With r2SCAN+rVV10, we obtain for WS$_{2}$ (tungsten sulfide) (P6$_{3}$/mmc) (2H, tensile loading ∥ [0001], uniaxial stress state) a gap between the layers (at 10% tensile strain) of 3.731 Å and a gap between the layers (at 12.5% tensile strain) of 3.888 Å.